Si(111) whose top-layer Si atoms each carry one H, etch step (*Si)SiH2Cl + HF(g) → *SiH + SiH2ClF(g) (HF breaking the last Si-Si back bond), 1.15 nm² cell; transition-state theory on RPBE//r²SCAN+rVV10 (remark: r2SCAN+rVV10 missed its lab check on barriers); log10 of the reaction rate per free site (s⁻¹) from the gas at 1 Torr and 25 °C -22.6; log10 of the reaction rate per free site (s⁻¹) from the gas at 1 Torr and 250 °C -11.8; log10 of the reaction rate per free site (s⁻¹) from the gas at 1 Torr and 600 °C -5.9
amorphous SiO₂ with a free OH density of 1.4 nm⁻², etch step (*O)3Si(OH) + HCl(g) → (*O)3SiCl + H2O(g) (HCl replacing OH), at the Si that starts bonded to O at 1.62, O at 1.64, O at 1.64 and O at 1.66 Å, whose 1.62 Å bond breaks, 1.45 nm² cell; transition-state theory on HSE06-D3(BJ)//r²SCAN+rVV10 with a ωB97M-V cluster correction (remark: r2SCAN+rVV10 missed its lab check on barriers; one patch of a glass that a learned potential made; one site of one small amorphous model; other bonds change too; the surface is metastable, as it has a lower form); log10 of the reaction rate per free site in s⁻¹ from the gas phase at 1 Torr and 25 °C -13.9; log10 of the reaction rate per free site in s⁻¹ from the gas phase at 1 Torr and 250 °C -7.1; log10 of the reaction rate per free site in s⁻¹ from the gas phase at 1 Torr and 600 °C -3.5; log base 10 of the per-second reaction rate constant of the adsorbed species at 25 °C -9.8; log base 10 of the per-second reaction rate constant of the adsorbed species at 250 °C -0.6; log base 10 of the per-second reaction rate constant of the adsorbed species at 600 °C 4.3